Simulation summary

Bi1 O2 Sr2 Te3 Y1 (Cm, #8), biaxially strained by +2.4% in the (001) plane by DFT-PBEsol → volume per atom 27.9 Å³ per atom
Ca2 Mn1 O3 (Immm, #71), +1.2% axial strain in the [010] direction by rigid-ion Morse (force field) → volume per atom 12.9 Å³ per atom
Ag1 As1 Cu2 S4 (Pmn2₁, #31) by DFT (r2SCAN) → ΔHf -0.25 eV per atom
Ca1 F6 W1 (Fm3̄m, #225) by DFT-PBEsol → reflectance at 589 nm 3.257 %, refractive index at a wavelength of 589 nm 1.440, extinction coefficient k at 589 nm 0.007, refractive index at a wavelength of 193 nm 2.358, extinction coefficient k at 193 nm 0.910